## amorphous oxide with a metal composition of In:Ga:Zn = 1:1:2, Zn atom (bonded to 4 O; 3.77 Å from the defect) at interstitial H (charge -1; as H on metal; nearest metals Zn at 1.6 Å, Ga at 1.7 Å, Ga at 3.5 Å, In at 3.5 Å and In at 3.6 Å)
LAK on r2SCAN geometries results
remark: such values missed their lab check; a learned potential made the glass; usually not the lowest form at this charge
quadrupole coupling C_Q of ⁶⁷Zn: 30.6 MHz

## reaction Cu(dmap)2* → Cu(CH<sub>3</sub>N(CH<sub>3</sub>)CH<sub>2</sub>C(CH<sub>3</sub>)O)(dmap)* + H* on Al-terminated θ-CuAl<sub>2</sub>(001) precovered with 5.5 C<sub>2</sub>H<sub>5</sub> per nm², dmap being 1-dimethylamino-2-propoxide, 1.83 nm² cell, dmap: 1-dimethylamino-2-propoxide
r2SCAN+rVV10//rev-vdW-DF2 results
remark: the same calculation in rev-vdW-DF2 missed its lab check on clean surfaces' barriers; the surface itself rearranges; the layer rearranges into a higher form than its reference, and a lower one may exist; the clean surface was searched harder than the layer
energy of the transition state less that on the clean surface, both relative to the gas: 3.94 eV